## a-ZrO2–TiO2–Al2O3–HfO2 (74.3 mol% ZrO2, 14.7 mol% TiO2, 4.7 mol% Al2O3, 6.3 mol% HfO2)
r2SCAN results
remark: a learned potential made the glass
static dielectric constant: 24.0

## amorphous As31Se64Te5
r2SCAN results
remark: a learned potential made the glass
static dielectric constant: 11.6

## a-PbO–WO3–TeO2 (46 mol% PbO, 40 mol% WO3, 14 mol% TeO2)
r2SCAN results
remark: a learned potential made the glass
static dielectric constant: 20.4

## a-Y2O3–HfO2 (47.1 mol% Y2O3, 52.9 mol% HfO2)
r2SCAN results
remark: a learned potential made the glass
static dielectric constant: 17.9

## a-Al2O3–TiO2–ZrO2 (65.3 mol% Al2O3, 21.5 mol% TiO2, 13.2 mol% ZrO2)
r2SCAN results
remark: a learned potential made the glass
static dielectric constant: 10.4

## a-BaO–HfO2–ZrO2 (40 mol% BaO, 30 mol% HfO2, 30 mol% ZrO2)
r2SCAN results
remark: a learned potential made the glass
static dielectric constant: 16.0

## amorphous Sn49Al22W19Zn10 oxide
r2SCAN results
remark: a learned potential made the glass
static dielectric constant: 13.2

## a-La2O3–TiO2–HfO2 (48.1 mol% La2O3, 40 mol% TiO2, 11.9 mol% HfO2)
r2SCAN results
remark: a learned potential made the glass
static dielectric constant: 23.6

## a-Ta2O5–ZnO–BaO–HfO2 (56.2 mol% Ta2O5, 20.3 mol% ZnO, 12.5 mol% BaO, 10.9 mol% HfO2)
r2SCAN results
remark: a learned potential made the glass
static dielectric constant: 18.4

## a-In2O3–SnO2–ZnO–GeO2 (43.9 mol% In2O3, 24.5 mol% SnO2, 20.1 mol% ZnO, 11.5 mol% GeO2)
r2SCAN results
remark: a learned potential made the glass
static dielectric constant: 16.6

## a-Al2O3–B2O3–ZrO2 (66.7 mol% Al2O3, 23.8 mol% B2O3, 9.5 mol% ZrO2)
r2SCAN results
remark: a learned potential made the glass
static dielectric constant: 7.85

## a-HfO2–Ta2O5–SiO2–Al2O3 (69.4 mol% HfO2, 11.8 mol% Ta2O5, 12.9 mol% SiO2, 5.9 mol% Al2O3)
r2SCAN results
remark: a learned potential made the glass
static dielectric constant: 16.6

## a-In2O3-Ga2O3-ZnO (molar ratio 57.3:24.5:18.2)
r2SCAN results
remark: a learned potential made the glass
static dielectric constant: 15.7

## amorphous Nb61Si39 oxide
r2SCAN results
remark: a learned potential made the glass
static dielectric constant: 12.1

## a-La0.51Al0.28Hf0.21O0.69N0.61
r2SCAN results
remark: a learned potential made the glass
static dielectric constant: 22.7

## a-ZrO2–HfO2–BaO (59 mol% ZrO2, 34 mol% HfO2, 7 mol% BaO)
r2SCAN results
remark: a learned potential made the glass
static dielectric constant: 20.9

## a-Ge33Se67 (at.%)
r2SCAN results
remark: a learned potential made the glass
static dielectric constant: 8.45

## a-Ge16As15Se29S40 (at.%)
r2SCAN results
remark: a learned potential made the glass
static dielectric constant: 6.96

## a-ZrO2-SiO2-HfO2 (molar ratio 69:26:5)
r2SCAN results
remark: a learned potential made the glass
static dielectric constant: 16.2

## amorphous Zr92La8 oxynitride with 42% N
r2SCAN results
remark: a learned potential made the glass
static dielectric constant: 27.6

## a-In2O3-SnO2-Ga2O3 (molar ratio 37.9:57.1:5)
r2SCAN results
remark: a learned potential made the glass
static dielectric constant: 14.9

## a-Ta2O5–SiO2–ZrO2 (58.7 mol% Ta2O5, 23.8 mol% SiO2, 17.5 mol% ZrO2)
r2SCAN results
remark: a learned potential made the glass
static dielectric constant: 15.2

## amorphous Si60B40 oxynitride with 48% N
r2SCAN results
remark: a learned potential made the glass
static dielectric constant: 5.31

## a-ZrO2–La2O3–Y2O3–HfO2 (47.1 mol% ZrO2, 18.3 mol% La2O3, 12.4 mol% Y2O3, 22.2 mol% HfO2)
r2SCAN results
remark: a learned potential made the glass
static dielectric constant: 23.8